Simulation summary

We ran DFT (PBEsol) on Na2LiH3I2ClBr3 [P1] and found that its mean distance from Na to its 4 nearest neighbours is 2.885 Å.
We ran HSE06 hybrid DFT on Cs₂NaLiMn₂Te₄ [C222] (remark: not the ground state) and found that its mean distance from Na to its 4 nearest neighbours is 2.941 Å.
When Na₅InO₄ [C2/m] is calculated with r2SCAN meta-GGA, the mean distance from Na to its 4 nearest neighbours is 2.318 Å.
When Na₂In₂Se₃Te [C2] is calculated with HSE06 hybrid DFT, the mean distance from Na to its 4 nearest neighbours is 2.952 Å.